Calculated properties

Formula  Symmetry  Theory  Remark  Formation energy [eV/atom]
Zn$_3$Pt$_2$La  P6/mmm  LDA  -  -0.70
MgSn2Se3  P-3m1  r2SCAN  -  -0.71
In$_2$LuKBr$_6$  R3  HSE06  -  -1.54
As2O2Te  I4/mmm  HSE06  -  -0.24
In$_4$NSb$_3$  Pmm2  HSE06  -  0.04
Sn2GeSi5  P-42m  SCAN  doubtful: it includes the strain energy of another functional's geometry  0.15
TiNb  Cmmm  RPA@r²SCAN  -  0.06
Ag$_2$BaSiTe$_3$Se  Cm  SevenNet-0 (machine-learned potential)  -  -0.64
ordered Zr$_{0.5}$Hf$_{0.5}$N  R$\bar{3}$m  LDA  -  -2.21
ordered Ta$_{0.5}$Nb$_{0.5}$PO$_5$  Amm2  r2SCAN  -  -2.46
Hg5S2SeTe2  C2/m  r²SCAN+rVV10  -  -0.12
PtRh$_2$W$_3$  P4/mmm  r2SCAN  -  -0.17
AlPtZr  P$\bar{6}$2m  HSE06  -  -1.22
In$_5$PN$_2$Sb$_2$  C2/m  r2SCAN  doubtful: it relaxed to a cell whose proportions differ from the given one's by over 8%  0.21
Ti$_3$S$_2$Se$_2$Te$_2$  P3m1  BEEF-vdW  -  -1.05
Ag$_2$HPS$_4$  P1  r2SCAN  -  -0.26
TiVCN  P2/m  PET-OMat-S (machine-learned potential)  -  -1.05
Sn$_2$Ge$_5$C  Cmm2  MS2  doubtful: it includes the strain energy of another functional's geometry  0.37
SrLaAuSTe2  Cmcm  BLYP  doubtful: it includes the strain energy of another functional's geometry  -1.39
ScLaLi$_2$Te$_4$  P2/m  PET-OMat-S (machine-learned potential)  -  -1.26
Cu$_2$BaGeSe$_4$  I222  PBEsol  -  -0.67
BiTeS  C2/m  LDA  -  -0.27
In6P5As  Pmm2  PET-OMAD-S (machine-learned potential)  -  -0.20
Al$_2$Pt$_4$TiSc  P4/mmm  BLYP  -  -1.08
ordered Al$_{0.5}$In$_{0.25}$Ga$_{0.25}$Te$_{0.5}$Se$_{0.25}$S$_{0.25}$  Cm  r²SCAN+D3(BJ)  -  -0.61
Rh7Co  Fm-3m  r2SCAN  not the ground state  0.01
CoYH$_6$  R$\bar{3}$m  vdW-DF2  -  -0.32
ZnIn$_2$Zr$_3$  P4/mmm  PBEsol  -  -0.35
Mo2BC  Amm2  WC  -  0.01
CoB  Pnma  r2SCAN  -  -0.30
Si$_2$GeC  Cm  PET-OMat-S (machine-learned potential)  -  0.31
ordered Cd$_{0.2}$Zn$_{0.8}$S$_{0.2}$Te$_{0.8}$  Imm2  MACE-MPA-0 (machine-learned potential)  -  -0.54